Calculated properties

r²SCAN+rVV10 gives the monoclinic NaGdBr4 (11-1) surface (P2/c, monoclinic) a specific surface energy of 0.25 J/m².